Relaxed structures from a DFT study of ZrBr3 adsorbed on Al-terminated D023-ZrAl3(110)

They can include metastable forms and reference structures, such as a clean host or a free molecule. Learned potentials proposed many of the starting structures, and made any amorphous part.

A slab (Al66Br3Zr19), relaxed in rev-vdW-DF2 with the first 48 atoms held:
88
Lattice="12.1265 0 0 -0.2084 12.1247 0 0 0 25" pbc="T T F"
Al 6.063 0 6
Al 0.993 1.01 6
Al 8.05 2.021 6
Al 2.979 3.031 6
Al 10.036 4.042 6
Al 4.966 5.052 6
Al -0.104 6.062 6
Al 6.952 7.073 6
Al 1.882 8.083 6
Al 8.938 9.094 6
Al 3.869 10.104 6
Al 10.925 11.114 6
Al 3.529 0.505 7.417
Zr 10.662 1.439 7.417
Zr 5.437 2.602 7.417
Al 0.444 3.537 7.417
Al 7.502 4.546 7.417
Zr 2.508 5.481 7.417
Zr 9.41 6.644 7.417
Al 4.416 7.579 7.417
Al 11.474 8.588 7.417
Zr 6.481 9.523 7.417
Zr 1.256 10.685 7.417
Al 8.389 11.62 7.417
Al 6.063 0 8.834
Al 0.993 1.01 8.834
Al 8.05 2.021 8.834
Al 2.979 3.031 8.834
Al 10.036 4.042 8.834
Al 4.966 5.052 8.834
Al -0.104 6.062 8.834
Al 6.952 7.073 8.834
Al 1.882 8.083 8.834
Al 8.938 9.094 8.834
Al 3.869 10.104 8.834
Al 10.925 11.114 8.834
Zr 3.451 0.581 10.25
Al 10.584 1.516 10.25
Al 5.515 2.525 10.25
Zr 0.522 3.46 10.25
Zr 7.423 4.623 10.25
Al 2.43 5.558 10.25
Al 9.488 6.567 10.25
Zr 4.495 7.502 10.25
Zr 11.396 8.665 10.25
Al 6.403 9.599 10.25
Al 1.334 10.608 10.25
Zr 8.467 11.543 10.25
Al 8.048 2.019 11.586
Al 10.031 4.044 11.568
Al -0.103 6.062 11.617
Al 1.895 8.088 11.611
Al 3.87 10.107 11.578
Al 5.859 12.122 11.59
Al 1.013 1.016 11.718
Al 2.966 3.015 11.722
Al 4.982 5.06 11.715
Al 6.949 7.061 11.713
Al 8.95 9.104 11.704
Al 10.918 11.111 11.711
Zr 10.665 1.446 13.045
Zr 5.45 2.583 13.047
Zr 2.511 5.485 13.034
Zr 9.421 6.646 13.061
Zr 6.508 9.517 13.069
Zr 1.26 10.662 13.07
Al 11.458 8.596 13.15
Al 3.461 0.561 13.435
Al 0.505 3.49 13.417
Al 7.439 4.605 13.406
Al 4.494 7.508 13.402
Al 8.46 11.557 13.389
Al 8.054 2.017 14.239
Al 10.024 4.039 14.209
Al 3.901 10.098 14.226
Al 5.862 12.122 14.249
Al 1.923 8.053 14.27
Al -0.071 6.04 14.378
Al 0.994 1.042 14.545
Al 2.974 3.03 14.536
Al 4.973 5.05 14.527
Al 6.944 7.046 14.528
Al 10.916 11.147 14.547
Al 8.932 9.116 14.678
Zr 11.631 8.749 16.003
Br 11.792 6.193 16.928
Br 9.195 8.789 17.211
Br 0.852 10.227 17.532

A slab (Al66Br3Zr19), relaxed in rev-vdW-DF2 with the first 48 atoms held:
88
Lattice="12.1265 0 0 -0.2084 12.1247 0 0 0 25" pbc="T T F"
Al 6.063 0 6
Al 0.993 1.01 6
Al 8.05 2.021 6
Al 2.979 3.031 6
Al 10.036 4.042 6
Al 4.966 5.052 6
Al -0.104 6.062 6
Al 6.952 7.073 6
Al 1.882 8.083 6
Al 8.938 9.094 6
Al 3.869 10.104 6
Al 10.925 11.114 6
Al 3.529 0.505 7.417
Zr 10.662 1.439 7.417
Zr 5.437 2.602 7.417
Al 0.444 3.537 7.417
Al 7.502 4.546 7.417
Zr 2.508 5.481 7.417
Zr 9.41 6.644 7.417
Al 4.416 7.579 7.417
Al 11.474 8.588 7.417
Zr 6.481 9.523 7.417
Zr 1.256 10.685 7.417
Al 8.389 11.62 7.417
Al 6.063 0 8.834
Al 0.993 1.01 8.834
Al 8.05 2.021 8.834
Al 2.979 3.031 8.834
Al 10.036 4.042 8.834
Al 4.966 5.052 8.834
Al -0.104 6.062 8.834
Al 6.952 7.073 8.834
Al 1.882 8.083 8.834
Al 8.938 9.094 8.834
Al 3.869 10.104 8.834
Al 10.925 11.114 8.834
Zr 3.451 0.581 10.25
Al 10.584 1.516 10.25
Al 5.515 2.525 10.25
Zr 0.522 3.46 10.25
Zr 7.423 4.623 10.25
Al 2.43 5.558 10.25
Al 9.488 6.567 10.25
Zr 4.495 7.502 10.25
Zr 11.396 8.665 10.25
Al 6.403 9.599 10.25
Al 1.334 10.608 10.25
Zr 8.467 11.543 10.25
Al 6.063 0.001 11.617
Al 8.054 2.033 11.611
Al 10.039 4.043 11.578
Al 12.019 6.066 11.59
Al 1.881 8.082 11.586
Al 3.871 10.099 11.568
Al 0.998 1.03 11.718
Al 2.964 3.017 11.722
Al 4.974 5.068 11.715
Al 6.94 7.069 11.713
Al 8.948 9.105 11.703
Al 10.921 11.107 11.711
Zr 5.441 2.604 13.034
Zr 2.488 5.493 13.047
Zr 1.262 10.688 13.045
Zr 10.639 1.444 13.07
Zr 9.403 6.67 13.069
Zr 6.482 9.534 13.062
Al 8.398 11.604 13.15
Al 3.48 0.564 13.417
Al 0.501 3.47 13.436
Al 7.429 4.622 13.402
Al 4.476 7.517 13.405
Al 11.409 8.657 13.389
Al 10.029 4.074 14.226
Al 12.018 6.07 14.248
Al 1.877 8.087 14.239
Al 3.865 10.091 14.208
Al 8.019 2.061 14.269
Al 6.039 0.033 14.377
Al 1.025 1.012 14.545
Al 2.978 3.025 14.537
Al 4.964 5.059 14.527
Al 6.926 7.064 14.528
Al 10.957 11.106 14.547
Al 8.96 9.085 14.677
Zr 8.543 11.775 16.003
Br 5.986 11.885 16.928
Br 8.633 9.342 17.213
Br 10.191 1.04 17.529

A slab (Al66Br3Zr19), relaxed in rev-vdW-DF2 with the first 48 atoms held:
88
Lattice="12.1265 0 0 -0.2084 12.1247 0 0 0 25" pbc="T T F"
Al 6.063 0 6
Al 0.993 1.01 6
Al 8.05 2.021 6
Al 2.979 3.031 6
Al 10.036 4.042 6
Al 4.966 5.052 6
Al -0.104 6.062 6
Al 6.952 7.073 6
Al 1.882 8.083 6
Al 8.938 9.094 6
Al 3.869 10.104 6
Al 10.925 11.114 6
Al 3.529 0.505 7.417
Zr 10.662 1.439 7.417
Zr 5.437 2.602 7.417
Al 0.444 3.537 7.417
Al 7.502 4.546 7.417
Zr 2.508 5.481 7.417
Zr 9.41 6.644 7.417
Al 4.416 7.579 7.417
Al 11.474 8.588 7.417
Zr 6.481 9.523 7.417
Zr 1.256 10.685 7.417
Al 8.389 11.62 7.417
Al 6.063 0 8.834
Al 0.993 1.01 8.834
Al 8.05 2.021 8.834
Al 2.979 3.031 8.834
Al 10.036 4.042 8.834
Al 4.966 5.052 8.834
Al -0.104 6.062 8.834
Al 6.952 7.073 8.834
Al 1.882 8.083 8.834
Al 8.938 9.094 8.834
Al 3.869 10.104 8.834
Al 10.925 11.114 8.834
Zr 3.451 0.581 10.25
Al 10.584 1.516 10.25
Al 5.515 2.525 10.25
Zr 0.522 3.46 10.25
Zr 7.423 4.623 10.25
Al 2.43 5.558 10.25
Al 9.488 6.567 10.25
Zr 4.495 7.502 10.25
Zr 11.396 8.665 10.25
Al 6.403 9.599 10.25
Al 1.334 10.608 10.25
Zr 8.467 11.543 10.25
Al 8.049 2.017 11.576
Al 10.023 4.052 11.561
Al -0.105 6.066 11.583
Al 1.88 8.08 11.579
Al 3.868 10.1 11.562
Al 5.86 12.121 11.608
Al 0.995 1.011 11.689
Al 2.973 3.025 11.697
Al 6.941 7.068 11.707
Al 8.948 9.11 11.725
Al 10.904 11.098 11.72
Al 4.996 5.076 11.762
Zr 10.644 1.463 13.041
Zr 2.497 5.495 13.032
Zr 9.414 6.642 13.047
Zr 6.461 9.533 13.049
Zr 1.258 10.668 13.042
Zr 5.458 2.565 13.089
Al 3.451 0.556 13.395
Al 0.52 3.474 13.412
Al 7.44 4.616 13.35
Al 4.483 7.502 13.37
Al 11.398 8.659 13.426
Al 8.422 11.584 13.421
Al 10.069 4.071 14.203
Al -0.097 6.069 14.234
Al 1.879 8.067 14.232
Al 3.845 10.065 14.201
Al 8.116 2.061 14.271
Al 5.831 12.062 14.363
Al 0.96 0.99 14.475
Al 6.94 7.065 14.534
Al 10.898 11.114 14.548
Al 2.978 3.089 14.574
Al 4.945 5.093 14.624
Al 8.931 9.119 14.552
Zr 5.633 2.517 16.068
Br 8.004 3.041 16.946
Br 5.544 12.117 16.959
Br 3.197 2.754 17.134

A slab (Al66Br3Zr19), relaxed in rev-vdW-DF2 with the first 48 atoms held:
88
Lattice="12.1265 0 0 -0.2084 12.1247 0 0 0 25" pbc="T T F"
Al 6.063 0 6
Al 0.993 1.01 6
Al 8.05 2.021 6
Al 2.979 3.031 6
Al 10.036 4.042 6
Al 4.966 5.052 6
Al -0.104 6.062 6
Al 6.952 7.073 6
Al 1.882 8.083 6
Al 8.938 9.094 6
Al 3.869 10.104 6
Al 10.925 11.114 6
Al 3.529 0.505 7.417
Zr 10.662 1.439 7.417
Zr 5.437 2.602 7.417
Al 0.444 3.537 7.417
Al 7.502 4.546 7.417
Zr 2.508 5.481 7.417
Zr 9.41 6.644 7.417
Al 4.416 7.579 7.417
Al 11.474 8.588 7.417
Zr 6.481 9.523 7.417
Zr 1.256 10.685 7.417
Al 8.389 11.62 7.417
Al 6.063 0 8.834
Al 0.993 1.01 8.834
Al 8.05 2.021 8.834
Al 2.979 3.031 8.834
Al 10.036 4.042 8.834
Al 4.966 5.052 8.834
Al -0.104 6.062 8.834
Al 6.952 7.073 8.834
Al 1.882 8.083 8.834
Al 8.938 9.094 8.834
Al 3.869 10.104 8.834
Al 10.925 11.114 8.834
Zr 3.451 0.581 10.25
Al 10.584 1.516 10.25
Al 5.515 2.525 10.25
Zr 0.522 3.46 10.25
Zr 7.423 4.623 10.25
Al 2.43 5.558 10.25
Al 9.488 6.567 10.25
Zr 4.495 7.502 10.25
Zr 11.396 8.665 10.25
Al 6.403 9.599 10.25
Al 1.334 10.608 10.25
Zr 8.467 11.543 10.25
Al 6.06 0.004 11.572
Al 8.052 2.025 11.582
Al 10.033 4.038 11.585
Al 12.018 6.068 11.579
Al 1.883 8.086 11.632
Al 3.87 10.092 11.588
Al 1.008 1.03 11.71
Al 2.985 3.039 11.686
Al 4.979 5.069 11.72
Al 6.929 7.056 11.717
Al 8.937 9.091 11.678
Al 10.913 11.106 11.693
Zr 10.654 1.448 13.049
Zr 5.458 2.594 13.043
Zr 2.491 5.495 13.045
Zr 9.413 6.626 13.042
Zr 6.462 9.54 13.03
Zr 1.276 10.683 13.091
Al 11.401 8.641 13.332
Al 3.478 0.578 13.392
Al 0.511 3.468 13.42
Al 7.432 4.614 13.419
Al 4.449 7.543 13.385
Al 8.453 11.554 13.403
Al 6.093 0.015 14.215
Al 8.062 2.023 14.238
Al 10.036 4.032 14.241
Al 12 6.051 14.239
Al 1.857 8.021 14.339
Al 3.941 10.106 14.331
Al 8.911 9.071 14.45
Al 3.006 3.056 14.464
Al 4.971 5.078 14.543
Al 6.918 7.073 14.538
Al 10.897 11.124 14.516
Al 0.962 1.019 14.601
Zr 1.39 10.476 16.047
Br 3.829 10.021 16.967
Br 11.143 10.016 17.019
Br 1.621 0.838 17.091

A slab (Al66Br3Zr19), relaxed in rev-vdW-DF2 with the first 48 atoms held:
88
Lattice="12.1265 0 0 -0.2084 12.1247 0 0 0 25" pbc="T T F"
Al 6.063 0 6
Al 0.993 1.01 6
Al 8.05 2.021 6
Al 2.979 3.031 6
Al 10.036 4.042 6
Al 4.966 5.052 6
Al -0.104 6.062 6
Al 6.952 7.073 6
Al 1.882 8.083 6
Al 8.938 9.094 6
Al 3.869 10.104 6
Al 10.925 11.114 6
Al 3.529 0.505 7.417
Zr 10.662 1.439 7.417
Zr 5.437 2.602 7.417
Al 0.444 3.537 7.417
Al 7.502 4.546 7.417
Zr 2.508 5.481 7.417
Zr 9.41 6.644 7.417
Al 4.416 7.579 7.417
Al 11.474 8.588 7.417
Zr 6.481 9.523 7.417
Zr 1.256 10.685 7.417
Al 8.389 11.62 7.417
Al 6.063 0 8.834
Al 0.993 1.01 8.834
Al 8.05 2.021 8.834
Al 2.979 3.031 8.834
Al 10.036 4.042 8.834
Al 4.966 5.052 8.834
Al -0.104 6.062 8.834
Al 6.952 7.073 8.834
Al 1.882 8.083 8.834
Al 8.938 9.094 8.834
Al 3.869 10.104 8.834
Al 10.925 11.114 8.834
Zr 3.451 0.581 10.25
Al 10.584 1.516 10.25
Al 5.515 2.525 10.25
Zr 0.522 3.46 10.25
Zr 7.423 4.623 10.25
Al 2.43 5.558 10.25
Al 9.488 6.567 10.25
Zr 4.495 7.502 10.25
Zr 11.396 8.665 10.25
Al 6.403 9.599 10.25
Al 1.334 10.608 10.25
Zr 8.467 11.543 10.25
Al 6.066 0.002 11.578
Al 8.047 2.025 11.59
Al 10.034 4.04 11.586
Al -0.101 6.057 11.568
Al 1.882 8.084 11.617
Al 3.873 10.116 11.611
Al 1.001 1.027 11.715
Al 2.967 3.027 11.713
Al 4.976 5.063 11.703
Al 6.949 7.066 11.711
Al 8.943 9.114 11.718
Al 10.909 11.1 11.722
Zr 10.642 1.452 13.047
Zr 9.415 6.646 13.046
Zr 1.26 10.688 13.034
Zr 5.431 2.628 13.069
Zr 2.51 5.493 13.061
Al 4.425 7.563 13.15
Zr 6.458 9.527 13.07
Al 3.457 0.581 13.402
Al 0.504 3.476 13.406
Al 7.437 4.616 13.389
Al 11.425 8.648 13.418
Al 8.446 11.553 13.436
Al 6.056 0.032 14.227
Al 8.046 2.028 14.248
Al 10.031 4.046 14.239
Al 12.019 6.051 14.208
Al 3.837 10.144 14.269
Al 1.858 8.116 14.377
Al 0.991 1.018 14.527
Al 2.953 3.022 14.527
Al 6.984 7.064 14.547
Al 8.97 9.095 14.545
Al 10.923 11.108 14.537
Al 4.988 5.044 14.678
Zr 4.57 7.734 16.003
Br 2.013 7.849 16.928
Br 4.656 5.3 17.212
Br 6.021 9.112 17.53
